Simulation summary

Task: estimate the MACE-MPA-0 (machine-learned potential) result for the yttrium bismuth vanadium oxide YBiV2O8 (I-4) (remark: without LO-TO splitting).
Answer: top zone-centre optical mode 800 cm^-1

Q: What does GGA-PBE give for the Nb-Cu-Co compound Nb2CuCo (P4/mmm) (-1% uniaxial strain along [110])?
A: The electronic density of states near the Fermi level (within about 0.4 eV) is 0.964 states/eV per atom, the largest atomic spin magnetic moment is 0.699 μ_B, the E_strained − E_unstrained is 0.165 meV per atom and the tension-positive uniaxial stress is -0.336 GPa.